Computed values

## W(110) (clean surface), reaction MoCl5 → MoCl4* + Cl* at a full inhibitor layer of acetic acid (bound by AcOH → C2H3O2* + ½ H2; 7.4 per nm²), 1.48 nm² cell, gas at 10 Pa
transition-state theory on r²SCAN+rVV10 results
remark: not checked against measurements; each molecule is taken to wait as the bound ion; from a constrained structure, not a true saddle; the adsorbed precursor is ionized, so this holds only at about one per cell; the inhibitors move aside, over an unknown barrier; with estimated vibrations
log10 of the frequency factor for reaction of the adsorbed molecule in s⁻¹ at 400 °C: 11.4
log10 of the rate constant from the adsorbed state in s⁻¹ at 400 °C: -17.4

## Ru(0001) (clean surface), reaction Ti(NMe2)4 → Ti(NMe2)3* + NMe2* (Ti(NMe2)4 = tetrakis(dimethylamido)titanium), 1.01 nm² cell, gas at 10 Pa
transition-state theory on r²SCAN+rVV10 results
remark: this method missed its lab check on sticking probabilities; crowded by its periodic images; with estimated vibrations
log10 of the frequency factor for reaction of the adsorbed molecule in s⁻¹ at 250 °C: 13.1
log10 of the rate constant from the adsorbed state in s⁻¹ at 250 °C: 6.3

## Mo(110) (clean surface), reaction [C4H9O3P]H* + MoO2Cl2 → [C4H9O3P]MoO2Cl* + HCl at a full inhibitor layer of butylphosphonic acid (bound by BuPO3H2 → PC4H10O3* + ½ H2; 5.9 per nm²), less one molecule per cell,, 1.54 nm² cell, gas at 10 Pa
transition-state theory on r²SCAN+rVV10 results
remark: not checked against measurements; from a constrained structure, not a true saddle; the adsorbed precursor is ionized, so this holds only at about one per cell; the reference layer relaxed to a lower form; with estimated vibrations
log10 of the frequency factor for reaction of the adsorbed molecule in s⁻¹ at 400 °C: 11.5
log10 of the rate constant from the adsorbed state in s⁻¹ at 400 °C: -4.3

## amorphous SiO2 with 4.1 OH/nm², reaction O-H* + RuO4 → O-RuO3(OH)* at a full inhibitor layer of 1,3-dimethylimidazol-2-ylidene (bound by IMe + H* → C5H9N2*; 0.7 per nm²), 1.45 nm² cell, gas at 10 Pa
transition-state theory on r²SCAN+rVV10 results
remark: not checked against measurements; one patch of a glass that a learned potential made; the slab has a lower form; with estimated vibrations
log10 of the frequency factor for reaction of the adsorbed molecule in s⁻¹ at 250 °C: 11.2
log10 of the rate constant from the adsorbed state in s⁻¹ at 250 °C: -1.5

## amorphous HfO2 with 6.7 OH/nm², reaction Hf(NMe2)4 → HfC8H24N4(H)* (in which the surface's O-H bond parts, with what it took from the surface in brackets; Hf(NMe2)4 = tetrakis(dimethylamido)hafnium) at a full inhibitor layer of 3-hexyne (bound by hexyne + H* → C6H11*; 2.5 per nm²), 1.19 nm² cell, gas at 10 Pa
transition-state theory on r²SCAN+rVV10 results
remark: not checked against measurements; one patch of a glass that a learned potential made; with estimated vibrations
log10 of the frequency factor for reaction of the adsorbed molecule in s⁻¹ at 250 °C: 10.4
log10 of the rate constant from the adsorbed state in s⁻¹ at 250 °C: 1.4

## Cu(111) (clean surface), reaction [C6H6N]* + Hf(OtBu)4 → OtBu* + [C6H6N]Hf(OtBu)3 (Hf(OtBu)4 = tetrakis(tert-butoxo)hafnium) at a full inhibitor layer of aniline (bound by aniline → C6H6N* + ½ H2; 5.4 per nm²), less one molecule per cell,, 1.48 nm² cell, gas at 10 Pa
transition-state theory on r²SCAN+rVV10 results
remark: not checked against measurements; a higher saddle may lie on the way; a surface atom is drawn up, over an unknown barrier; an inhibitor lifts off the surface, over an unknown barrier; an unconfirmed saddle; with estimated vibrations
log10 of the frequency factor for reaction of the adsorbed molecule in s⁻¹ at 250 °C: 12.7
log10 of the rate constant from the adsorbed state in s⁻¹ at 250 °C: -16.5

## amorphous Al2O3 with 7.2 OH/nm², reaction O-[C4H12NSi]* + MoCl5 → O-MoCl4* + [C4H12NSi]Cl at a full inhibitor layer of bis(dimethylamino)dimethylsilane (bound by SiMe2(NMe2)2 + H* → SiC4H12N* + C2H7N; 1.8 per nm²), 1.11 nm² cell, gas at 10 Pa
transition-state theory on r²SCAN+rVV10 results
remark: not checked against measurements; an unconfirmed saddle; one patch of a glass that a learned potential made; other bonds change too; the slab has a lower form; with estimated vibrations
log10 of the frequency factor for reaction of the adsorbed molecule in s⁻¹ at 400 °C: 10.3
log10 of the rate constant from the adsorbed state in s⁻¹ at 400 °C: 2.4

## amorphous Si3N4, surface groups: 4.3 NH2/nm² + 4.3 NH/nm², reaction Mo(CO)6 → Mo(CO)5* + CO at a full inhibitor layer of acetic acid (bound by AcOH + NH2* → C2H3O2* + NH3; 4.3 per nm²), 1.16 nm² cell, gas at 10 Pa
transition-state theory on r²SCAN+rVV10 results
remark: not checked against measurements; its edge-sharing tetrahedra may be unusually reactive; one patch of a glass that a learned potential made; the slab has a lower form; with estimated vibrations
log10 of the frequency factor for reaction of the adsorbed molecule in s⁻¹ at 250 °C: 12.2
log10 of the rate constant from the adsorbed state in s⁻¹ at 250 °C: -6.2

## pristine TiN(100), reaction [C2HN3]H* + RuO4 → [C2HN3]ORuO2(OH)* at a full inhibitor layer of 1,2,4-triazole (bound by triazole → C2H2N3* + ½ H2; 5.6 per nm²), 1.78 nm² cell, gas at 10 Pa
transition-state theory on r²SCAN+rVV10 results
remark: not checked against measurements; with estimated vibrations
log10 of the frequency factor for reaction of the adsorbed molecule in s⁻¹ at 250 °C: 11.7
log10 of the rate constant from the adsorbed state in s⁻¹ at 250 °C: -2.6